First-principles data

According to SCAN, monoclinic Fe$_2$P$_2$O$_7$ in P2$_1$/c has a magnetic moment per atom of 0.73 μB per atom.
At the HSE12s level, orthorhombic VPtGa in Cmcm shows a magnetic moment per atom of 0.00 μB per atom.
According to DFT-PBEsol, Mn2Ga2Si in P-3m1 has a magnetic moment per atom of 0.71 μB per atom.
At the DFT-PBEsol level, orthorhombic MnFe$_{14}$Co in Cmmm (uniaxial strain ε = +1% along [100]) shows a magnetic moment per atom of 2.06 μB per atom.